Computed values

compound & space group & case & theory & result \\
\hline
VB & P2$_{1}$/m, #11 & - & PBEsol+DMFT & largest paramagnetic-state d-shell local moment at long times 0.071 μB; largest instantaneous d-shell moment m$_{inst}$ 1.764 μB; ratio of the quasiparticle effective mass to the band mass 1.176 \\
InAlO3 & R3c & (11-20) surface, 5.1 Å film & PBEsol & CBM depth below vacuum 4.8 eV \\